Computed values

Crystal  Symmetry  System  Functional  Remark  Result
InGaWO6  P-421m  Zn substituting for Ga, 1 in 4  HSE06  doubtful  net spin magnetic moment per cell 0.000 Bohr magnetons; maximum local spin moment 0.001 Bohr magnetons
CN  Pnnm  beryllium atom occupying a nitrogen lattice site (Be$_{N}$), 6.25% Be substitution  TM  -  net spin magnetic moment per cell 0.973 Bohr magnetons; maximum local spin moment 0.210 Bohr magnetons
calcium orthostannate  Pbam  rhodium atom occupying a tin lattice site (Rh$_{Sn}$), sublattice concentration 1/4  AM05  -  net spin magnetic moment per cell 0.999 Bohr magnetons; maximum local spin moment 0.626 Bohr magnetons
In4As3Sb  P-4m2  Sn substituting for As (site 2 of 2), 1 in 12  mBEEF  doubtful  net spin magnetic moment per cell 0.500 Bohr magnetons; maximum local spin moment 0.107 Bohr magnetons
Ca$_{2}$MoO$_{5}$  C2  sodium atom occupying a calcium lattice site (Na$_{Ca}$), sublattice concentration 1/8  SCAN+rVV10  -  net spin magnetic moment per cell 1 Bohr magnetons; maximum local spin moment 0.521 Bohr magnetons
Rb$_{2}$GeCl$_{4}$Br$_{2}$  I4/mmm  selenium atom occupying a chlorine lattice site (Se$_{Cl}$), sublattice concentration 1/16  PBEsol  -  net spin magnetic moment per cell 1 Bohr magnetons; maximum local spin moment 0.460 Bohr magnetons
zinc aluminate spinel  -  cobalt atom occupying a zinc lattice site (Co$_{Zn}$), sublattice concentration 1/4  r²SCAN+rVV10  -  net spin magnetic moment per cell 3 Bohr magnetons; maximum local spin moment 2.523 Bohr magnetons
Sc$_{3}$In$_{2}$AlN$_{6}$  Amm2  lead atom occupying an indium lattice site (Pb$_{In}$) (site 2 of 2), 25% Pb substitution  rev-vdW-DF2  doubtful  net spin magnetic moment per cell 0.332 Bohr magnetons; maximum local spin moment 0.070 Bohr magnetons
BaSc$_{2}$HfO$_{6}$  Pmc2$_{1}$  neutral scandium monovacancy (V$_{Sc}$), 40-atom simulation cell  r²SCAN+D3(BJ)  -  net spin magnetic moment per cell 3 Bohr magnetons; maximum local spin moment 0.777 Bohr magnetons
cubic strontium titanate  Pm$\bar{3}$m  cobalt atom occupying a titanium lattice site (Co$_{Ti}$), sublattice concentration 1/8  PBEsol+U+SOC  -  net spin magnetic moment per cell 4.979 Bohr magnetons; maximum local spin moment 3.352 Bohr magnetons; maximum magnitude of the site-projected orbital moment 0.111 Bohr magnetons
CaMgPO4F  C2/c  neutral Ca vacancy, 32-atom cell  rVV10  -  net spin magnetic moment per cell 2 Bohr magnetons; maximum local spin moment 0.266 Bohr magnetons
CdHgS2  R3m  Cu substituting for Hg, 1 in 7  HSE06  -  net spin magnetic moment per cell 1 Bohr magnetons; maximum local spin moment 0.375 Bohr magnetons
CsLaTe2  P63/mmc  neutral Te vacancy, 32-atom cell  r2SCAN  doubtful: the moment doesn't fit the electron count, so bands are partly filled on this k-mesh  net spin magnetic moment per cell 1.331 Bohr magnetons; maximum local spin moment 0.110 Bohr magnetons
delafossite silver aluminate  R$\bar{3}$m  phosphorus atom occupying an oxygen lattice site (P$_{O}$), sublattice concentration 1/26  r2SCAN  -  net spin magnetic moment per cell 1 Bohr magnetons; maximum local spin moment 0.355 Bohr magnetons
FrPbF$_{3}$  R3c  indium atom occupying a lead lattice site (In$_{Pb}$), sublattice concentration 1/6  optPBE-vdW  doubtful  net spin magnetic moment per cell 1 Bohr magnetons; maximum local spin moment 0.404 Bohr magnetons
chalcopyrite magnesium silicon phosphide  I$\bar{4}$2d  rhodium atom occupying a silicon lattice site (Rh$_{Si}$), sublattice concentration 1/10  LDA  doubtful  net spin magnetic moment per cell 0.041 Bohr magnetons; maximum local spin moment 0.013 Bohr magnetons
Mg$_{2}$VNi$_{9}$  P4/mmm  titanium atom occupying a vanadium lattice site (Ti$_{V}$), sublattice concentration 1/4  PBEsol  -  net spin magnetic moment per cell 8.284 Bohr magnetons; maximum local spin moment 0.431 Bohr magnetons
Na$_{6}$CoSe$_{4}$  P6$_{3}$mc  neutral selenium monovacancy (V$_{Se}$) (7-fold site), 44-atom simulation cell  r2SCAN  doubtful: the moment doesn't fit the electron count, so bands are partly filled on this k-mesh  net spin magnetic moment per cell 11.56 Bohr magnetons; maximum local spin moment 2.407 Bohr magnetons
monoclinic hafnium oxide  -  bromine atom occupying an oxygen lattice site (Br$_{O}$) (3-fold site), sublattice concentration 1/16  SCAN+rVV10  -  net spin magnetic moment per cell 1 Bohr magnetons; maximum local spin moment 0.331 Bohr magnetons
PdSiS3  C2/m  Sb substituting for Pd, 1 in 6  r²SCAN+rVV10  doubtful  net spin magnetic moment per cell 1 Bohr magnetons; maximum local spin moment 0.487 Bohr magnetons
K$_{2}$TaNbO$_{6}$  Cm  titanium atom occupying a niobium lattice site (Ti$_{Nb}$), sublattice concentration 1/4  r2SCAN  doubtful: the moment doesn't fit the electron count, so bands are partly filled on this k-mesh  net spin magnetic moment per cell 0.655 Bohr magnetons; maximum local spin moment 0.063 Bohr magnetons
hexagonal LaH3O3  P63/m  neutral Li interstitial, 28-atom cell  TASK  -  net spin magnetic moment per cell 1.001 Bohr magnetons; maximum local spin moment 0.035 Bohr magnetons
Al$_{7}$P$_{6}$As  Imm2  magnesium atom occupying an aluminum lattice site (Mg$_{Al}$) (site 1 of 4), sublattice concentration 1/14  LDA  doubtful: the moment doesn't fit the electron count, so bands are partly filled on this k-mesh  net spin magnetic moment per cell 0.613 Bohr magnetons; maximum local spin moment 0.058 Bohr magnetons
CdZn$_{7}$Te$_{8}$  P3m1  indium atom occupying a zinc lattice site (In$_{Zn}$) (site 5 of 7), sublattice concentration 1/21  PBEsol  doubtful  net spin magnetic moment per cell 0.290 Bohr magnetons; maximum local spin moment 0.066 Bohr magnetons
fergusonite LuNbO4  C2/c  In substituting for Nb, 1 in 4  LDA+U  -  net spin magnetic moment per cell 2 Bohr magnetons; maximum local spin moment 0.352 Bohr magnetons
BaB2VO6  R-3  Be substituting for B, 1 in 8  r2SCAN  -  net spin magnetic moment per cell 3 Bohr magnetons; maximum local spin moment 0.810 Bohr magnetons
LiCaMgSiN$_{3}$  C2/m  carbon atom occupying a nitrogen lattice site (C$_{N}$) (4-fold site), sublattice concentration 1/12  r²SCAN+rVV10  -  net spin magnetic moment per cell 1 Bohr magnetons; maximum local spin moment 0.380 Bohr magnetons
Cd$_{4}$Zn$_{2}$S$_{5}$Te  Cm  neutral cadmium monovacancy (V$_{Cd}$) (site 2 of 4), 24-atom simulation cell  r²SCAN+D3(BJ)-ATM  doubtful: the moment doesn't fit the electron count, so bands are partly filled on this k-mesh  net spin magnetic moment per cell 1.049 Bohr magnetons; maximum local spin moment 0.192 Bohr magnetons
InAl$_{4}$N$_{5}$  Imm2  neutral nitrogen monovacancy (V$_{N}$) (next to 2 Al and 2 In), 50-atom simulation cell  r²SCAN+D3(BJ)-ATM  -  net spin magnetic moment per cell 1 Bohr magnetons; maximum local spin moment 0.046 Bohr magnetons
MgTa2O6  P42/mnm  Cd substituting for Ta, 1 in 8  SCAN+rVV10  doubtful: the moment doesn't fit the electron count, so bands are partly filled on this k-mesh  net spin magnetic moment per cell 2.779 Bohr magnetons; maximum local spin moment 0.311 Bohr magnetons
huntite-type EuAl$_{3}$B$_{4}$O$_{12}$  -  nitrogen atom occupying an oxygen lattice site (N$_{O}$) (site 2 of 3), sublattice concentration 1/24  HISS  -  net spin magnetic moment per cell 11 Bohr magnetons; maximum local spin moment 5.951 Bohr magnetons
MgCd$_{4}$Se$_{2}$Te$_{3}$  Cm  neutral cadmium monovacancy (V$_{Cd}$) (next to 3 Se and 1 Te), 30-atom simulation cell  TASK  doubtful: the moment doesn't fit the electron count, so bands are partly filled on this k-mesh  net spin magnetic moment per cell 1.47 Bohr magnetons; maximum local spin moment 0.238 Bohr magnetons